DFT results

When AlPt8(301) surface in I4/mmm is calculated with r2SCAN, the workfunction is 5.50 eV.

When Zr6Bi2N5(0001) surface in R-3m is calculated with r2SCAN+rVV10, the workfunction is 3.99 eV.

When Ni3LaGe3(103) surface in P4/nmm (no spin) is calculated with r2SCAN, the workfunction is 3.99 eV.

We ran r2SCAN on Re3B4(10-11) surface in P6_3/mmc and found that its workfunction is 4.90 eV.